{"formula": "Cs2ZrSe3", "sg": "Cmcm", "xc": "r2SCAN+rVV10", "average phonon frequency of the Cs atoms [1/cm]": 54, "average phonon frequency of the Zr atoms [1/cm]": 183, "average phonon frequency of the Se atoms [1/cm]": 122}
{"formula": "BiCoSbO₆", "sg": "P4₂nm, #102", "xc": "r2SCAN+U", "remark": "without LO-TO splitting", "maximum zone-center phonon frequency (no LO-TO splitting) [1/cm]": 728}
{"formula": "Ba₂NiTe₃O₁₂", "sg": "R3̄m, #166", "xc": "r2SCAN+U", "magnetization M [μB/atom]": 0.0}
{"formula": "cubic strontium zirconate", "sg": "Pm3̄m, #221", "case": "negative charge carriers (e⁻)", "xc": "HSE06 + SOC", "thermoelectric power at 300 K and a carrier density of 1e+18 cm⁻³ [μV K⁻¹]": -522, "thermoelectric power at 300 K and a carrier density of 1e+19 cm⁻³ [μV K⁻¹]": -327, "thermoelectric power at 300 K and a carrier density of 1e+20 cm⁻³ [μV K⁻¹]": -153, "thermoelectric power at 300 K and a carrier density of 1e+21 cm⁻³ [μV K⁻¹]": -45}
{"formula": "Cd₃Te₂S", "sg": "P3m1, #156", "case": "at 300 K", "xc": "r2SCAN+rVV10", "phonon thermal conductivity (κ_ph) [W m⁻¹ K⁻¹]": 3.1, "κ_L (isotopically pure) [W m⁻¹ K⁻¹]": 3.1, "lattice contribution to the thermal conductivity with 100 nm grains [W m⁻¹ K⁻¹]": 1.7, "phonon thermal diffusivity [mm²/s]": 2.4, "constant-volume heat capacity [MJ/(m³ K)]": 1.28, "heat-capacity-weighted relative anharmonic linewidth (% of phonon frequency)": 3.0}
{"formula": "CsAg₃S₂", "sg": "C2/m, #12", "xc": "r2SCAN + SOC", "remark": "The undoped crystal's own electrons and holes change the coefficient by 10 μV/K or more up to 10¹⁸ per cm³ at 600 K and up to 10¹⁹ at 900 K, and the second set's often at heavier doping and lower temperature too. Those values, of which some even have their sign reversed, hang on the gap, and on giving electrons and holes the same relaxation time. r2SCAN usually makes a gap too narrow. HSE06 gives these bands a gap of 1.31 eV", "intrinsic thermopower at 600 K with a scattering rate proportional to the density of states [μV K⁻¹]": -605, "intrinsic thermopower at 900 K with a scattering rate proportional to the density of states [μV K⁻¹]": -403}
{"formula": "AlB2-type MnB2", "sg": "P6/mmm", "xc": "GGA-PBEsol", "intrinsic resistivity at 300 K [μΩ·cm]": 27, "experimental value": "resistivity = 71 μΩ cm (293 K)"}
{"formula": "Se2F", "sg": "P1", "xc": "r2SCAN+rVV10", "average phonon frequency of the Se atoms [1/cm]": 152, "average phonon frequency of the F atoms [1/cm]": 232}
{"formula": "BaAgAlF6", "sg": "P312", "case": "electrons", "xc": "HSE06 + SOC", "maximum PF/τ at 300 K [×10¹⁰ W/(m K² s)]": 3.3, "maximum PF/τ at 600 K [×10¹⁰ W/(m K² s)]": 9.0, "maximum PF/τ at 900 K [×10¹⁰ W/(m K² s)]": 16}
{"formula": "double perovskite Ca₂ScSbO₆", "case": "at 600 K", "xc": "r2SCAN meta-GGA", "κ_L along a in a single 100 nm grain [W m⁻¹ K⁻¹]": 2.9, "grain-interior phonon thermal conductivity parallel to b at 100 nm grain size [W m⁻¹ K⁻¹]": 2.9, "κ_L ∥ c (within one 100 nm grain) [W m⁻¹ K⁻¹]": 3.0}
{"formula": "BaSr₃O₄", "sg": "Pm3̄m, #221", "xc": "HSE06 hybrid DFT", "optical permittivity ε_opt": 3.46, "refraction index": 1.86, "optical anisotropy Δn": 0.000, "normal-incidence reflectance below the band gap": 0.090, "high-frequency polarizability α_∞ [Å³ per formula unit]": 15.7}
{"formula": "La₃SbO₄Cl₄", "sg": "Pmm2, #25", "case": "at 300 K", "xc": "r2SCAN meta-GGA", "frequency below which phonons contribute 50% of κ_L [1/cm]": 59, "frequency below which phonons contribute 90% of κ_L [1/cm]": 339}